DFT results

- Si-doped t-Hf$_{0.5}$Zr$_{0.5}$O$_{2}$ (P42/nmc, 6.25% Si on cation sites), polar-phase (111) in-plane lattice, ε$_{∥}$ = -2%, this phase in its lowest-energy epitaxial orientation, single quasirandom Hf$_{15}$Zr$_{15}$Si$_{2}$O$_{64}$ supercell: r2SCAN+rVV10 (remark: the tetragonal cell is distorted, and is tetragonal only on average) effective coordination number of Si 4.0, mean bond length of Si 1.668 Å, effective coordination number of Hf 6.3, mean bond length of Hf 2.113 Å, effective coordination number of Zr 6.7, mean bond length of Zr 2.145 Å
- Ba⁺ + F + 2e⁻ channel of gas-phase BaF electron ionization: CCSD(T)//ωB97X-D3(BJ) (remark: not checked against measurements) thermochemical threshold energy at 0 K 11.07 eV
- gas-phase dissociative electron attachment e⁻ + W(CO)4(SMe2) → W(CO)3(SMe2)⁻ + CO: B2GP-PLYP-D3(BJ)//ωB97X-D3(BJ) (remark: not checked against measurements) thermochemical threshold energy at 0 K 0.73 eV
- TiN(111) with a full monolayer of O at the next-layer N lattice sites and 1/3 ML H bonded to O, ethanol adsorbed, cell footprint 0.93 nm²: r2SCAN+rVV10 shortest distance from the molecule's O to the surface's H 1.63 Å, shortest distance from the molecule's H to the surface's O 1.89 Å, net Bader charge of the adsorbed molecule 0.03 e
- the gas-phase reaction TaO(NMe2)3 → TaO(NMe2)2 + NMe2: PBE0-D3(BJ) Ta-N distance to the leaving ligand in the reactant 1.986 Å, total Wiberg-Mayer bond order to the leaving ligand 0.94, relaxed force constant of the bond that breaks 352 N/m, Bader charge on the leaving ligand in the reactant -0.53 e, electronic dissociation energy to unrelaxed fragments 403 kJ/mol
- m-HfO$_{2}$ (space group P21/c) with substitutional Al at 3.12% and Sc at 3.12% of cation sites plus charge-compensating vacancies at 1.56% of O sites, zero external stress, random alloy modelled by one Hf$_{30}$AlScO$_{63}$ SQS: r2SCAN+rVV10 effective coordination number of Al 4.9, mean bond length of Al 1.908 Å, effective coordination number of Hf 6.7, mean bond length of Hf 2.122 Å, effective coordination number of Sc 6.5, mean bond length of Sc 2.148 Å
- MeNH2 adsorbed on β-Si3N4(0001) with 6.0 NH2 and 6.0 NH per nm², molecular adsorbate, areal density 0.67 nm⁻²: rev-vdW-DF2//r2SCAN+rVV10 (remark: not checked against measurements) adsorption energy (negative if bound) -0.29 eV
- diamond cubic Si (space group Fd-3m), Sb on Si's site next to interstitial N, charge +1, spin 1/2, about Cs symmetry, nucleus: Si with 1 N at 1.77 Å and 3 Si at 2.33 to 2.44 Å, 3.04 Å from the atom with the most spin: DD-PBE0 on HSE06 geometries (remark: sensitive to the k-mesh; the isotropic part lacks core polarization) isotropic ²⁹Si hyperfine coupling a -53.7 MHz, axial ²⁹Si hyperfine coupling b (A∥ = a + 2b) -1.78 MHz
- shorted metal-ferroelectric-metal structure of Pca2_1 HfO$_{2}$(001) with W(110) as top and bottom electrodes, 6 cation planes thick, bcc W strained to fit the film, abrupt single-domain model, polarization counted from cubic fluorite, at the interface that the polarization points toward: r2SCAN+rVV10 (remark: not checked against measurements) distance from the film's outermost cations to the electrode's first plane 2.55 Å, buckling of the electrode's first plane 0.37 Å, Bader charge of the nearer half of the electrode -0.15 e/nm², mean Bader charge of the film's outermost O -1.26 e, greatest height of the film's O beyond its outermost cations 0.86 Å
- underdense amorphous InGaZnO$_{4}$ of density 5.53 g/cm³, Zn atom (neighbours O at 1.96, 1.97, 2.02 and 2.09 Å; nearest metal Ga at 3.11 Å), pristine, quenched model 7: r2SCAN meta-GGA (remark: not checked against measurements; a learned potential made the glass) initial-state Zn 1s binding-energy shift (relative to its element's mean in the defect-free film) 0.08 eV
- amorphous In-Ga oxide (In:Ga = 1:1), O atom (bonded to 2 In and 1 Ga; 3.26 Å from the defect) at an O vacancy holding one H (charge +1; as H on metal; the missing O was bonded to 2 In and 1 Ga; nearest metals Ga at 1.7 Å, In at 2.1 Å, In at 2.8 Å, Ga at 3.1 Å and Ga at 3.2 Å): HSE06 on r2SCAN geometries (remark: such values missed their lab check; a learned potential made the glass) quadrupole coupling C_Q of ¹⁷O 5.30 MHz
- aqueous cleavage of the Si-F bond of Si(OSiH3)3-F (a cluster model of fluorinated SiO2) by HO2⁻ (keeping its O-O bond), 3 additional explicit H₂O, etchant at 1 mol L⁻¹, associative reaction path: r2SCAN-D4/SMD//B3LYP-D4 (remark: this method missed its lab check; the change with temperature is unreliable) log10 of the Eyring rate per bond in s⁻¹ (80 °C, 1 mol/L of etchant) 7.4